DFT (PBEsol) predicts that the step along [011] on the Al-terminated (100) surface of cubic nickel monoaluminide (Pm-3m, No. 221) (unreconstructed, one layer high, from the vicinal (2 -1 1) surface with terraces 4.0 Å wide, second lowest-energy edge termination in PBEsol at midway chemical potentials, whose least coordinated atom is Ni with 8 neighbours, with 1 fewer Al atom per period than the crystal and its terraces would have, for the Al atom with 12 neighbours within 2.98 Å) has an outward displacement from the bulk site (normal to the vicinal surface) of 0.11 Å and a mean change in its bond lengths from the bulk of 0.3 %.
HSE06 ΔSCF on r²SCAN geometries predicts that an O atom (of a hydroxyl; neighbours Zn at 2.02 Å (which has 3 O), Zn at 2.14 Å (5 O), In at 2.37 Å (6 O); H at 0.966 Å; 0.97 Å from the defect) at interstitial H (charge -1; as a hydroxyl; nearest metals Zn at 2.5 Å, Ga at 2.7 Å, Zn at 2.7 Å, In at 2.8 Å and Zn at 2.8 Å) in amorphous InGaZnO4 (remark: a learned potential made the glass; metals trap two of the electrons, and in HSE06 such forms are almost never as stable as charge +1; includes a lasting rearrangement of the glass; without the cell's charged background, about 0.2 eV higher per unit of positive charge) has a core-level O 1s binding-energy shift (relative to its element's mean in the defect-free film) of 0.99 eV.